Simulation summary

DD-PBE0 on HSE06 geometries run on 4H-SiC [P63mc], B on C's site next to B on C's site, 4H polytype, charge +1, spin 1/2, on the quasi-cubic site of C and the quasi-cubic site of C, about C1 symmetry, nucleus: C with 4 Si at 1.88 to 1.90 Å, 2.97 Å from the atom with the most spin (remark: probably depends on the cell's size) finished: ¹³C Fermi contact term a = 16.8 MHz, axial component b of the carbon-13 hyperfine tensor (A∥ = a + 2b) = 11.9 MHz, Voronoi spin population of the atom = 0.113 electrons
r2SCAN on HSE06 geometries run on cubic diamond (carbon), monovacancy paired with a monovacancy, charge 0, spin 1, about C2 symmetry, nucleus: C with 4 C at 1.54 to 1.56 Å, 4.4 Å from the atom with the most spin, mean of 2 alike (remark: the ground state is unsure; may be spin-contaminated; in a test radical the isotropic part was over 25% off the all-electron value) finished: ¹³C Fermi contact term a = -8.24 MHz, axial component b of the carbon-13 hyperfine tensor (A∥ = a + 2b) = -1.37 MHz